First-principles data

trigonal Zn3SSe2 (P3m1, #156)
functional: WC
formation enthalpy: -0.7 eV/atom

tetragonal TbSCl (P4/nmm, #129)
functional: SevenNet-0 (machine-learned potential)
formation enthalpy: -2.1 eV/atom